Task: estimate the DFT-r2SCAN result for CrMn3Rh12 (space group P4/mmm).
Answer: ω_p 4.76 eV, r.m.s. Fermi speed 3.52 ×10⁵ m/s, ρλ 8.34 ×10⁻¹⁶ Ω m², min. plasma freq. 3.83 eV, ħω_p (max) 5.16 eV and resistivity–mean free path product along the best axis 7.19 ×10⁻¹⁶ Ω m²

Task: estimate the DFT-r2SCAN result for NbCoRh (space group Cmcm).
Answer: ω_p 2.86 eV, r.m.s. Fermi speed 2.37 ×10⁵ m/s, ρλ 15.8 ×10⁻¹⁶ Ω m², min. plasma freq. 2.56 eV, ħω_p (max) 3.17 eV and resistivity–mean free path product along the best axis 12.9 ×10⁻¹⁶ Ω m²

Q: What does DFT-r2SCAN give for rhombohedral Co3 La8 (space group R-3, rhombohedral)?
A: The ω_p is 1.77 eV, the r.m.s. Fermi speed is 2.04 ×10⁵ m/s, the ρλ is 34.7 ×10⁻¹⁶ Ω m², the min. plasma freq. is 1.71 eV, the ħω_p (max) is 1.89 eV and the resistivity–mean free path product along the best axis is 32.0 ×10⁻¹⁶ Ω m².

Q: What does DFT-r2SCAN give for orthorhombic Ga4 Sc1 Y1 (space group Immm, orthorhombic)?
A: The ω_p is 4.63 eV, the r.m.s. Fermi speed is 6.43 ×10⁵ m/s, the ρλ is 15.3 ×10⁻¹⁶ Ω m², the min. plasma freq. is 3.89 eV, the ħω_p (max) is 4.97 eV and the resistivity–mean free path product along the best axis is 13.6 ×10⁻¹⁶ Ω m².

Task: estimate the DFT-r2SCAN result for Cr5S8 (space group C2/m).
Answer: ω_p 1.23 eV, r.m.s. Fermi speed 2.33 ×10⁵ m/s, ρλ 79.6 ×10⁻¹⁶ Ω m², min. plasma freq. 0.78 eV, ħω_p (max) 1.47 eV and resistivity–mean free path product along the best axis 58.7 ×10⁻¹⁶ Ω m²

Q: What does DFT-r2SCAN give for YMgB4 (space group Pbam)?
A: The ω_p is 4.10 eV, the r.m.s. Fermi speed is 7.19 ×10⁵ m/s, the ρλ is 23.0 ×10⁻¹⁶ Ω m², the min. plasma freq. is 2.84 eV, the ħω_p (max) is 5.84 eV and the resistivity–mean free path product along the best axis is 11.5 ×10⁻¹⁶ Ω m².

Task: estimate the DFT-r2SCAN result for ScW5Mo6 (space group Immm).
Answer: ω_p 6.16 eV, r.m.s. Fermi speed 6.56 ×10⁵ m/s, ρλ 8.97 ×10⁻¹⁶ Ω m², min. plasma freq. 6.09 eV, ħω_p (max) 6.22 eV and resistivity–mean free path product along the best axis 8.92 ×10⁻¹⁶ Ω m²

Task: estimate the DFT-r2SCAN result for orthorhombic In3 La2 Pt4 (space group Cmce, orthorhombic).
Answer: ω_p 3.04 eV, r.m.s. Fermi speed 3.91 ×10⁵ m/s, ρλ 22.2 ×10⁻¹⁶ Ω m², min. plasma freq. 2.84 eV, ħω_p (max) 3.20 eV and resistivity–mean free path product along the best axis 19.3 ×10⁻¹⁶ Ω m²

Q: What does DFT-r2SCAN give for orthorhombic Al2 Ni1 Pt3 (space group Cmmm, orthorhombic)?
A: The ω_p is 4.28 eV, the r.m.s. Fermi speed is 5.04 ×10⁵ m/s, the ρλ is 14.5 ×10⁻¹⁶ Ω m², the min. plasma freq. is 3.28 eV, the ħω_p (max) is 5.38 eV and the resistivity–mean free path product along the best axis is 10.2 ×10⁻¹⁶ Ω m².

Q: What does DFT-r2SCAN give for Pd8Si (space group I4/mmm)?
A: The ω_p is 5.45 eV, the r.m.s. Fermi speed is 3.74 ×10⁵ m/s, the ρλ is 7.57 ×10⁻¹⁶ Ω m², the min. plasma freq. is 5.16 eV, the ħω_p (max) is 6.00 eV and the resistivity–mean free path product along the best axis is 6.40 ×10⁻¹⁶ Ω m².

Q: What does DFT-r2SCAN give for LaSc5Al4 (space group P4/mmm)?
A: The ω_p is 2.90 eV, the r.m.s. Fermi speed is 3.75 ×10⁵ m/s, the ρλ is 23.6 ×10⁻¹⁶ Ω m², the min. plasma freq. is 2.38 eV, the ħω_p (max) is 3.12 eV and the resistivity–mean free path product along the best axis is 20.3 ×10⁻¹⁶ Ω m².

Q: What does DFT-r2SCAN give for tetragonal Ag1 Au4 Ta1 (space group P4/mmm, tetragonal)?
A: The ω_p is 5.91 eV, the r.m.s. Fermi speed is 7.31 ×10⁵ m/s, the ρλ is 11.2 ×10⁻¹⁶ Ω m², the min. plasma freq. is 4.67 eV, the ħω_p (max) is 6.45 eV and the resistivity–mean free path product along the best axis is 9.33 ×10⁻¹⁶ Ω m².